DFT results

Formula & Case & Method & Remark & Result \\
\hline
free-standing (111) slab of polar orthorhombic (Pca21) ZrO2 with 5 cation layers & polar axis: c, surface substitution: one O by 2 Cl, substitutions per face: 1, cell area: 46 Å² & LDA on r2SCAN+rVV10 geometries & not checked against measurements; it may have no barrier to the lower form; only metastable & vacuum-level shift on going from the negatively to the positively polarised face -1.45 eV \\
reaction PtCl2(CO)2* + Si* → PtCl(CO)2* + SiCl* on Si-terminated PtSi(011) (axes b < a < c) & - & harmonic transition-state theory on RPBE//rev-vdW-DF2 & a bond is so stretched that an adsorbate may be little more than its pieces; the saddle has no imaginary mode on a rigid slab & log₁₀(k_−1/s⁻¹), reverse step, per site with θ = 1 for each reacting adsorbate, T = 300 °C -3.6 \\